Calculated properties

compound & symmetry & system & method & remark & result & lab value \\
\hline
KAsS$_{3}$ & P1 & Se substituting for S (2-fold site), 1 out of 18 & r2SCAN+D3(BJ) & - & substitution energy 0.22 eV & - \\
WTiMo2S8 & Imm2 & neutral Mo vacancy, 24-atom cell & r2SCAN+rVV10 & doubtful: the cell, or its vacuum, may be too small for this result & density of states within about 0.4 eV of the Fermi level 0.405 states/eV per atom & - \\
LiNbO$_{2}$(11$\bar{2}$0) & R3m & 5.8 Å thick & HISS+SOC & - & computed band gap 0.92 eV & - \\
MgZn$_{2}$S$_{2}$Te & Imm2 & - & MS0 & doubtful: it includes the strain energy of another functional's geometry & formation energy -0.85 eV/atom & - \\
Hf5MnFe4 & P4/mmm & (110) surface, 6.6 Å film & r²SCAN & - & mean distance to the nearest neighbour 2.677 Å; distance between the film's outermost nuclei 4.618 Å; shortest distance between two atoms 2.633 Å & - \\
MnFe$_{3}$Co & Imm2 & - & HSE06 & doubtful: it includes the strain energy of another functional's geometry & formation energy 0.47 eV/atom & - \\
MgMnBi$_{2}$S$_{4}$Br$_{2}$(100) & C2/m & 12.5 Å thick & HISS & not the ground state & largest spin moment on one atom 4.572 μB & - \\
Fr$_{9}$BiSb$_{2}$ & Immm & - & HSE06 & - & computed band gap 0.32 eV & - \\
InS & Pnnm & - & r2SCAN+SOC & - & computed widest gap near the Fermi level 1.813 eV; computed gap between filled and empty levels 1.813 eV & band gap = 2.07 eV (β, orthorhombic, indirect) \\
Cd$_{4}$S$_{3}$Te(010) & Cm & 10.6 Å thick & vdW-DF3-opt1 & doubtful: it includes the strain energy of another functional's geometry & surface energy 0.37 J/m2 & - \\
CuInGa$_{4}$O$_{8}$ & F$\bar{4}$3m & - & r²SCAN & - & density of states within about 0.4 eV of the Fermi level 0.474 states/eV per atom; spin polarisation near the Fermi level -13.72 %; largest spin moment on one atom 0.074 μB & - \\
Ti$_{2}$WCu$_{4}$Al & P2$_{1}$/m & - & r2SCAN+SOC & doubtful: it includes the strain energy of another functional's geometry & formation energy -0.03 eV/atom & - \\
ScIn$_{2}$S$_{4}$ & Imma & neutral Sc-on-In antisite defect (4-fold site), 28-atom cell, chemical potentials of the pure elements & PET-MAD-S 1.6 (machine-learned potential) & - & formation energy -2.98 eV & - \\
HfMoN$_{2}$(100) & Pnma & 13.6 Å thick & HSE06 & doubtful: it includes the strain energy of another functional's geometry & surface energy 3.33 J/m2 & - \\
AuAl & Pnma & (100) surface, 12.4 Å film & rVV10 & - & work function 4.57 eV & - \\
In4AlAs5 & I-4 & (100) surface, 9.5 Å film & N12-SX & - & ionization potential 4.74 eV & - \\
Ca$_{2}$SnO$_{4}$ & Imma & Pb substituting for Sn, 1 out of 4 & r²SCAN & - & substitution energy 2.52 eV & - \\
Pd$_{2}$Au$_{3}$Sn$_{2}$(110) & C2/m & 9.8 Å thick & PBEsol & - & density of states within about 0.2 eV of the Fermi level 0.447 states/eV per atom & - \\
Ca$_{2}$ZrSnP$_{4}$ & P2/m & - & MACE-MPA-0 (machine-learned potential) & - & shear modulus (Hill average) 36.06 GPa; Young's modulus (Hill average) 91.58 GPa; highest zone-centre vibration of the computed cell 284.2 cm⁻¹; Poisson's ratio (Hill average) 0.270; longitudinal speed of sound in a polycrystal 5.418 km/s; transverse speed of sound in a polycrystal 3.042 km/s & - \\
Rb4ICl7 & Amm2 & - & HSE06 & - & volume 40.1 Å³/atom & - \\
AuCoF$_{6}$ & - & 2D sheet & PBEsol & - & largest spin moment on one atom 2.825 μB & - \\
Ba$_{5}$Ga(110) & P4/mmm & 8.8 Å thick & LDA & - & computed band gap 0.00 eV & - \\
TaPtNiCu & I$\bar{4}$m2 & - & PBEsol & - & volume 13.4 Å³/atom & - \\
TiNiSi-type MnNiGe(010) & - & 5.4 Å thick & r²SCAN & - & surface energy 1.70 J/m2 & - \\